compound  symmetry  case  method  result
willemite-II Si3N4  -  +0.8% [001] uniaxial strain  PBE  energy relative to the unstrained cell 0.450 meV/atom; uniaxial stress, positive in tension 1.932 GPa
Janus SnSSe  P3m1  +0.75% biaxial strain in the (0001) plane  PBE+D3(BJ)  energy relative to the unstrained cell 1.056 meV/atom; mean in-plane stress, positive in tension 0.930 GPa
ordered NbAs0.25P0.75  Cm, No. 8  ε_biax = +2% in the (001) plane  LDA  energy relative to the unstrained cell 11.87 meV/atom; mean in-plane stress, positive in tension 5.992 GPa
Ta2O5  Cmmm  +2% biaxial strain in the (100) plane  PET-OMAD-S (machine-learned potential)  energy relative to the unstrained cell 15.73 meV/atom; mean in-plane stress, positive in tension 8.909 GPa
antiperovskite Sr3SnO  Pm-3m, No. 221  -2% [110] uniaxial strain  PBE+D3(BJ)  energy relative to the unstrained cell 3.231 meV/atom; uniaxial stress, positive in tension -1.967 GPa
Sc2InN3  P-3m1  +3.6% shear strain between [0001] and [1-100]  MACE-MPA-0 (machine-learned potential)  energy relative to the unstrained cell 5.053 meV/atom; shear stress 3.762 GPa
lithium tungsten oxide (Li2W2O7)  P-1, No. 2  ε_biax = -1% in the (001) plane  PBEsol  energy relative to the unstrained cell 1.190 meV/atom; mean in-plane stress, positive in tension -1.170 GPa
cadmium zinc oxide (CdZn5O6)  Pmm2, No. 25  ε_biax = +2.4% in the (001) plane  PET-OMAD-S (machine-learned potential)  energy relative to the unstrained cell 3.535 meV/atom; mean in-plane stress, positive in tension 1.897 GPa